DFT results

Formula & Symmetry & System & Functional & Remark & Result \\
\hline
triclinic holmium gallium bromide (HoGaBr$_{6}$) & P$\bar{1}$ & - & r2SCAN+rVV10 & 4f moments left out & total magnetic moment per atom 0.00 μB/atom \\
BaZnSb2Te5 & Cmcm & (021) surface & DFT (r2SCAN) & - & specific surface energy 0.21 J m-2 \\